Computed values

- wurtzite AlSb(10-10) slab (P6_3mc, hexagonal), 3.8 Å film: HSE06@PBE electron affinity 3.07 eV; vs experimental value: AlSb (cubic, F-43m): electron affinity 3.6 eV